First-principles data

formula & symmetry & system & method & remark & result & observed \\
\hline
CsCuS6 & P-1 & on the r2SCAN+rVV10 structure & HISS & - & calculated minimum vertical gap between the valence and conduction bands 2.43 eV & band gap 2.2 eV \\
D022 VAl3 & - & - & r2SCAN+D3 & - & unit-cell edge length a 3.722 Å; length of lattice vector c 8.191 Å & a = 3.78, c = 8.322 Å (tetragonal) \\
Ni2SiO4 & Fd-3m & - & AM05 & in its own antiferromagnetic order & net spin moment 0.00 μ_B/atom & - \\
hcp Dy & P6_3/mmc & - & PBE+D3 & - & elastic tensor component C33 88.9 GPa; elastic tensor component C44 25.0 GPa; elastic tensor component C66 26.4 GPa & C33 78.71 GPa (hexagonal, single crystal, 298 K), C44 24.3 GPa (single crystal), C66 26.4 GPa (hexagonal, single crystal, 4.2 K) \\